Calculated properties

β-Ga2O3, In(Ga)-Ga(i), lowest formation energy configuration for each q | DD-r2SCAN (remark: not checked against measurements) | relaxation volume (charge +1, Fermi level at the valence band top) 28.3 Å³ | relaxation volume (charge +1, Fermi level at the conduction band bottom) 35.4 Å³ | slope of the formation energy with tensile biaxial strain in the (001) plane (charge +1, Fermi level at the valence band top) -393 meV/% | slope of the formation energy with tensile strain under uniaxial stress along [100] (charge +1, Fermi level at the valence band top) -130 meV/%
the product complex of the gas-phase silylation Rh(Me-amd)(CO)2 + SiH4 → Rh(SiH3)(CO)2 + HMe-amd, singlet; HMe-amd: N,N'-dimethylacetamidine, Me-amd: N,N'-dimethylacetamidinate | ωB97X-D3(BJ) | H-N distance (bond that the reaction forms) 1.02 Å | H-N Mayer bond order (bond that the reaction forms) 0.93
wurtzite AlN (P63mc, No. 186), Hf(Al)-Sc(Al), charge 0, spin 1/2, about C1 symmetry, nucleus: Al with 4 N at 1.88 to 1.89 Å, 5.4 Å from the atom with the most spin | DFT-HSE06 (remark: the isotropic part lacks core polarization) | isotropic ²⁷Al hyperfine coupling a 19.3 MHz | axial ²⁷Al hyperfine coupling b (A∥ = a + 2b) 0.85 MHz
orthorhombic NiSi (Pnma, No. 62), random substitution of nickel by iridium, 12.0 defects per 100 lattice sites, i.e. 24% of the Ni sublattice, static lattice, directionally averaged | r2SCAN + Kubo-Greenwood on PBEsol geometries (remark: over 15% unsure, as the sampled cells differ) | residual resistivity 80.6 μΩ cm | residual resistivity per defect concentration 6.7 μΩ cm per % of sites
silicon-doped Hf0.75Zr0.25O2, monoclinic P21/c polymorph, 3.12% cation-site doping, fully relaxed, single Hf23Zr8SiO64 SQS | r2SCAN+rVV10 | effective coordination number of Si 4.9 | mean bond length of Si 1.789 Å | effective coordination number of Hf 6.6 | mean bond length of Hf 2.121 Å | effective coordination number of Zr 6.7 | mean bond length of Zr 2.132 Å
gaseous Sb(SiH3)2, name: bis(silyl)antimony | binary-encounter-Bethe (BEB) theory on G0W0 levels//ωB97X-D3(BJ) (remark: not checked against measurements) | electron-impact ionization rate coefficient (Maxwellian electrons, kT = 2 eV) 8.5e-16 m³/s | electron-impact ionization rate coefficient (Maxwellian electrons, kT = 3 eV) 5.7e-15 m³/s | electron-impact ionization rate coefficient (Maxwellian electrons, kT = 5 eV) 3.1e-14 m³/s | electron-impact ionization rate coefficient (Maxwellian electrons, kT = 10 eV) 1.3e-13 m³/s
H-terminated Si(100)-(2×1) (one H per dimer atom), band of the C-C stretch of CH bonded to two C (mixed with the bend of CH bonded to two C; the highest in wavenumber of 4 such; 2 modes per cell) at the reacting site after the step Si-H* + SiPh(OMe)3 → Si-SiPh(OMe)2* + MeOH, simulation cell of 1.2 nm² | DFT-PBEsol (remark: the product may have lower forms) | mean length of the stretching bonds 1.396 Å
tetragonal ZrSiO4 (I41/amd, No. 141), Y(Zr) defect, charge +1, spin 1, about C1 symmetry, nucleus: O with 1 Si at 1.66 Å and 2 Zr at 2.22 to 2.29 Å, 6.87 Å from the atom with the most spin | r2SCAN on HSE06 geometries (remark: in a test radical the isotropic part was over 25% off the all-electron value) | isotropic ¹⁷O hyperfine coupling a -29.4 MHz | axial ¹⁷O hyperfine coupling b (A∥ = a + 2b) -26.1 MHz
the gas-phase addition MoOCl4 + HCOOH → Mo(HCOO)(OH)Cl4 | r2SCAN-D4//ωB97X-D3(BJ) (remark: not checked against measurements; a species has a lower, rearranged form) | reaction enthalpy at 298 K 56.4 kJ/mol
V_O–NH complex near the o-HfO2(100)/a-SiO2 interface, within orthorhombic-phase HfO2 at a distance of 0.3 Å from interface 1 | TASK (remark: one site in one model; a metastable level in HSE06; a nearby site is lower; a lower state of another sort isn't counted; includes a wider rearrangement of the stack; its depth differs with its charge; the same calculation in HSE06 missed its lab check) | transition level above valence band of orthorhombic HfO2 (+2/+1) 0.80 eV
a-InGaZnO (In:Ga:Zn = 1:4:1), Ga atom (bonded to 5 O; to 4 O without the defect; 2.84 Å from the defect) at an O vacancy (charge +2; the missing O was bonded to 3 Ga; nearest metals Ga at 2.4 Å, Ga at 2.8 Å, Ga at 2.9 Å, Ga at 3.2 Å and Ga at 3.3 Å) | LAK on r2SCAN geometries (remark: such values missed their lab check; a learned potential made the glass; includes a lasting rearrangement of the glass) | quadrupole coupling C_Q of ⁷¹Ga -15.3 MHz
Ca/1T-HfS2 monolayer with one upper-face S monovacancy (one Ca atom, no substrate) | rev-vdW-DF2 on r2SCAN+rVV10 geometries (remark: the same calculation in r2SCAN+rVV10 missed its lab check; a site away from the opening is lower) | binding energy (at its deepest site, against the free atom, positive if bound) 3.08 eV | energy relative to an adatom on the pristine sheet (at its deepest site) 0.39 eV
Si-terminated HfSi(210) (lattice constants b < c < a) with adsorbed SiClF3 | detailed balance with unit sticking on r2SCAN+rVV10//rev-vdW-DF2 (remark: the same calculation in rev-vdW-DF2 missed its lab check on binding energies) | log10 of the desorption rate constant in s⁻¹ (200 °C) 10.7 | log10 of the desorption rate constant in s⁻¹ (300 °C) 11.5 | log10 of the desorption rate constant in s⁻¹ (400 °C) 12.1
SiO2 on Si0.75Ge0.25(001) strained to Si, O atom (bonded to 2 Si at 1.59 to 1.70 Å with an angle of 163°; 2.4 Å from the defect's centre; 0.4 Å into the Si0.75Ge0.25 from the interface) at a Ge vacancy (charge -1; spin moment 1 μB; 2.1 Å into the Si0.75Ge0.25 from the interface) in a stack | HSE06 ΔSCF (remark: atoms' shifts narrowly missed their lab check; one small model of the interface; the alloy is an ordered stand-in; the mean of any spin-split line) | core-level O 1s binding-energy shift (relative to the same atom without the defect) -1.20 eV
amorphous ternary oxide containing indium and gallium in a mole ratio of 1 to 2, O atom (bonded to 1 In and 2 Ga; 2.37 Å from the defect) at interstitial H (charge -1; as a hydroxyl; nearest metals Ga at 2.4 Å, Ga at 2.4 Å, Ga at 2.5 Å, In at 2.6 Å and Ga at 3.1 Å) | HSE06 on r2SCAN geometries (remark: such values missed their lab check; a learned potential made the glass; metals trap two of the electrons, and in HSE06 such forms are almost never as stable as charge +1; includes a lasting rearrangement of the glass) | quadrupole coupling C_Q of ¹⁷O 5.42 MHz
Ga dangling bond back-bonded to three N atoms near the interface of SiO2 on the polar faces of GaN, 0.7 Å into the GaN from interface 1, the Ga face, (0001), of GaN against SiO2, total charge 0, reaction: Ga• + HF → Ga-F + H | HISS (remark: one path at one site in one model; not checked against measurements) | reaction energy from separated reactants to separated products 0.56 eV
a free-standing (001) film of 6 cation layers cut from polar orthorhombic (Pca21) HfO2, polar axis c, 1×2 cell, with 2 × (OH⁻ added on the positive face and H⁺ added on the negative face), doped with 1 La for Hf and 1 interstitial H per 52 Å² cell, dopants in the outermost cation layer at the polarization's negative face | r2SCAN+rVV10 (remark: not checked against measurements) | mean change on doping in the bond vectors of cation layer 1 (counted from the polarization's positive face) 0.00 Å | mean change on doping in the bond vectors of cation layer 2 (counted from the polarization's positive face) 0.01 Å | mean change on doping in the bond vectors of cation layer 3 (counted from the polarization's positive face) 0.02 Å | mean change on doping in the bond vectors of cation layer 4 (counted from the polarization's positive face) 0.05 Å | mean change on doping in the bond vectors of cation layer 5 (counted from the polarization's positive face) 0.17 Å | mean change on doping in the bond vectors of cation layer 6 (counted from the polarization's positive face) 0.32 Å
amorphous SiO2 with 4.1 OH per nm², reaction O-H* + O-GeCl3* → (O)2GeCl2* + HCl (later ligand exchange; following O-H* + GeCl4 → O-GeCl3* + HCl; the grafted Ge is bonded to one O of the surface), 1.45 nm² cell | r2SCAN+rVV10 (remark: not checked against measurements; one patch of a glass that a learned potential made) | reaction energy (to the separated products) 0.71 eV | reaction energy (to the separated products, at the best site found) 0.58 eV | reaction energy (to the adsorbed products, before desorption) 0.43 eV | desorption energy of the gaseous product 0.28 eV
cubic Ni3Si (Pm-3m, No. 221), additional atom of vanadium, kick-out configuration on an Ni site | RPBE on r2SCAN geometries | magnetic moment of V 0.53 μB
transition state of the gas-phase protolysis SiH(N(CH3)2)3 + CH3OH → SiH(N(CH3)2)2(OCH3) + HN(CH3)2, on the singlet surface | ωB97X-D3(BJ) | H-N distance (forming bond) 1.24 Å | H-N Mayer bond order (forming bond) 0.49
single adatom of Au at a step of type A (square microfacet) on Ag(111) | transition-state theory on RPBE with r2SCAN+rVV10's prefactor (remark: the same calculation in r2SCAN+rVV10 missed its lab check on barriers) | rate per path of descending the step by a hop (25 °C) 1.4e+07 s⁻¹ | rate per path of descending the step by a hop (100 °C) 1.4e+08 s⁻¹ | rate per path of descending the step by a hop (250 °C) 1.8e+09 s⁻¹ | rate per path of descending the step by a hop (400 °C) 7.8e+09 s⁻¹
C on Si's site near the interface of SiO2 on the polar faces of 4H-SiC, 5.2 Å into the amorphous SiO2 from interface 2, the C face, (000-1), of 4H-SiC against SiO2, at a site bonded to 4 O | DFT-HSE06 (remark: one site in one model) | net spin moment (charge state -1) 1 μB | length of the C atom's shortest bond, to O (charge state -1) 1.349 Å | intrinsic atomic orbital (IAO) charge of the C atom (charge state -1) 0.53 e | largest Hirshfeld spin of one atom, on C (charge state -1) 0.59 μB
Rh-site Ge at the [1-10] symmetric tilt Σ3 (112) grain boundary in CsCl-type RhAl, 1 solute atom per 0.87 nm² | DFT-PBEsol (remark: not checked against measurements) | Rice-Wang change in the work of separation per solute atom (negative if embrittling) (solute at its most stable site on either fracture surface) -2.61 eV
h-BN, Al(B)-N(B), expt. lattice, Q = +2 | DFT-r2SCAN (remark: such values missed their lab check) | initial-state N 1s binding-energy shift from the perfect crystal (one atom 1.0 Å from the defect's centre) 4.48 eV | initial-state N 1s binding-energy shift from the perfect crystal (one atom 1.8 Å from the defect's centre, the lower in value of 2 sorts there) 0.76 eV | initial-state N 1s binding-energy shift from the perfect crystal (one atom 1.8 Å from the defect's centre, the higher in value of 2 sorts there) 9.89 eV | initial-state N 1s binding-energy shift from the perfect crystal (one atom 2.2 Å from the defect's centre) 5.14 eV | initial-state N 1s binding-energy shift from the perfect crystal (one atom 2.4 Å from the defect's centre) 0.32 eV | initial-state N 1s binding-energy shift from the perfect crystal (one atom 2.8 Å from the defect's centre) 2.93 eV
hexagonal GaN (P63mc, No. 186), Sc_Ga at an a-type edge threading dislocation, Burgers vector 1/3⟨11-20⟩, line along [0001], glide plane (1-100), core structure: 5/7 ring, one defect per 10.4 Å of line | DFT-r2SCAN | distance from Sc to its nearest atom (at the core, charge 0) 2.09 Å | Löwdin charge of Sc (at the core, charge 0) 1.29 e | distance of its best site from the core's centre (charge 0) 3.7 Å | excess Voronoi volume of its best site in the clean core (charge 0) 14.3 %
surface reaction CHC(O)CCHCHC_ads → CCHCHCCO_ads + CH_ads over Pt(111) | harmonic transition-state theory on optB88-vdW//rev-vdW-DF2 (remark: the same calculation in rev-vdW-DF2 missed its lab check on barriers) | log10 of the forward rate constant in s⁻¹ (200 °C) 3.5 | log10 of the forward rate constant in s⁻¹ (300 °C) 5.2 | log10 of the forward rate constant in s⁻¹ (400 °C) 6.5 | log10 of the backward rate constant in s⁻¹ (300 °C, per site at unit coverages) -1.3
SiH2(NHtBu)2 adsorbed on bare rutile TiO2(110), coverage 0.65 per nm², reacted: its Si on 1 O, rearranged, and in the adsorbate 1 Si-H bond opened and 1 N-H bond formed | HSE06-D3//r2SCAN+rVV10 (remark: not checked against measurements; electrons probably enter the slab's conduction band, so it's sensitive to the cell and method; depends on the slab's thickness; other products may be lower) | reactive adsorption energy from the gas (negative if exothermic) -2.46 eV
Ir_i in amorphous TiSi2O6, in the +1 charge state, mean over the most stable site of each cell | DFT-r2SCAN (remark: a learned potential made the glass) | Bader charge of Ir 0.68 e | net spin moment 0.0 μB
an O vacancy near the interface of amorphous Al2O3 on monolayer WSe2, 3.8 Å into the amorphous Al2O3 from interface 2, at a site bonded to 3 Al, Fermi level at the VBM of monolayer WSe2, against O2 molecules | HSE06+D3(BJ) (remark: one site in one model; not checked against measurements) | formation energy (charge +1) 4.75 eV
4H-SiC (P63mc, No. 186), Cr(C) defect, 4H polytype, quasi-cubic C site, neutral charge state with 2 unpaired electrons, Cr relaxed off-site into an interstitial–vacancy-like pair, defect concentration 1 × 10²⁰ cm⁻³, directionally averaged | PBEsol (partly with r2SCAN force constants) + T-matrix and Boltzmann transport (remark: the same calculation in r2SCAN missed its lab check; leaves out scattering by the defect's spin or reorientation; from a small supercell, whose images affect the defect strongly) | reduction of the lattice thermal conductivity at 300 K 65 % | added thermal resistivity at 300 K 4.4 m K/kW
a-InGaZnO (In:Ga:Zn = 3:1:1), In atom (bonded to 4 O and 1 H; to 5 O without the defect; 1.80 Å from the defect) at an O vacancy with one H 2.1 Å away (charge -1; as H on metal; the missing O was bonded to 1 In and 3 Zn; the metals nearest to the vacant site are Zn at 1.6 Å, Zn at 1.9 Å, In at 2.0 Å, Zn at 2.7 Å and Zn at 3.3 Å) | HSE06 on r2SCAN geometries (remark: such values missed their lab check, which had only other elements; a learned potential made the glass; it may ionize in a larger cell; metals trap two of the electrons, and in HSE06 such forms are almost never as stable as charge +1) | quadrupole coupling C_Q of ¹¹⁵In -303 MHz
a-InGaZnO (In:Ga:Zn = 1:2:1), Ga atom (bonded to 4 O at 1.83 to 1.90 Å), quenched, defect-free, sample ID 8 | LAK on r2SCAN geometries (remark: such values missed their lab check; a learned potential made the glass; the sign means little, as η is near 1) | quadrupole coupling C_Q of ⁷¹Ga -18.3 MHz